Calculated properties

Task: estimate the HISS result for Mg on Ga's site with added H near the interface of Al2O3 on GaN(0001) (3.5 Å inside GaN from interface 1, Al2O3/GaN on the (0001) Ga face) (remark: one site in one model; its depth differs with its charge; not checked against measurements).
Answer: reaction energy ΔE of passivation by atom exchange with H2 molecules, for a Fermi level in the middle of the GaN band gap (ΔE < 0 if exothermic) -0.66 eV

Q: What does HISS give for a Si dangling bond (backed by two Si and one O) with added H near the interface of SiO2 on Si0.75Ge0.25(001) strained to Si (0.8 Å from interface 2 on the Si0.75Ge0.25 side) (remark: one site in one model; a lower structure may be missing; the same calculation in HSE06 missed its lab check)?
A: The reaction energy ΔE of passivation by atom exchange with H2 molecules, for a Fermi level in the middle of the Si0.75Ge0.25 band gap (ΔE < 0 if exothermic) is -1.13 eV.

Q: What does HISS give for B on C's site with added H near the interface of SiO2 on the polar faces of 4H-SiC (3.8 Å into the 4H-SiC from interface 1, the Si face, (0001), of 4H-SiC against SiO2) (remark: one site in one model; not checked against measurements)?
A: The reaction energy of defect passivation against molecular H2, with the Fermi level half the band gap above the 4H-SiC valence band edge (positive if endothermic, negative if exothermic) is 0.42 eV.

Q: What does r²SCAN+rVV10 give for an O dangling bond (backed by one Al) with added H near the interface of amorphous Al2O3 on monolayer WSe2 (1.0 angstroms inside the Al2O3 (amorphous) from interface 2) (remark: one site in one model; a nearby site is lower; a lower state of another sort isn't counted; includes a wider rearrangement of the stack; the defect moves or rebonds away from this site; a lower structure may be missing; not checked against measurements)?
A: The passivation reaction energy (negative = exothermic) with H2 molecules as the reservoir, E_F at mid-gap of monolayer WSe2 is -1.51 eV.

Q: What does DFT-HSE06 give for O on N's site with added H near the interface of Al2O3 on Al0.25Ga0.75N(0001) (3.6 Å into the Al0.25Ga0.75N from interface 1, the Ga face, (0001), of Al0.25Ga0.75N against Al2O3) (remark: one site in one model; not checked against measurements)?
A: The reaction energy ΔE of passivation by atom exchange with H2 molecules, for a Fermi level in the middle of the Al0.25Ga0.75N band gap (ΔE < 0 if exothermic) is 1.30 eV.

Task: estimate the HISS result for C on Ga's site with added H near the interface of Si3N4 on the polar faces of GaN (5.7 Å into the GaN from interface 1, the Ga face, (0001), of GaN against Si3N4) (remark: one site in one model; the passivant doesn't stay bonded at the defect; not checked against measurements).
Answer: reaction energy ΔE of passivation by atom exchange with H2 molecules, for a Fermi level in the middle of the GaN band gap (ΔE < 0 if exothermic) -1.19 eV

Q: What does HISS give for W_Ga-H complex near the a-HfO2/a-InGaZnO4 interface (1.4 angstroms inside the InGaZnO4 (amorphous) from interface 1) (remark: one site in one model; includes a wider rearrangement of the stack; an unsure charge correction; not checked against measurements)?
A: The defect passivation energy, H2 molecule reference, mid-gap Fermi level of amorphous InGaZnO4 (negative = energy released) is -2.14 eV.

Q: What does DFT-r2SCAN give for a Ge vacancy with added 3 H near the interface of pseudomorphic Si0.5Ge0.5 on Si(001) (3.5 Å from interface 1 on the Si0.5Ge0.5 side) (remark: one site in one model; not checked against measurements)?
A: The reaction energy ΔE of passivation by atom exchange with H2 molecules, for a Fermi level in the middle of the Si0.5Ge0.5 band gap (ΔE < 0 if exothermic) is -1.33 eV.